According to r2SCAN with semicore states, an O atom (bonded to 2 In and 1 Ga at 1.80 to 2.15 Å) in low-density amorphous InGaZnO4 (5.53 g/cm³) (quenched, defect-free, sample ID 2) (remark: such values missed their lab check; a learned potential made the glass) has a nuclear quadrupole coupling constant C_Q of ¹⁷O of 5.96 MHz.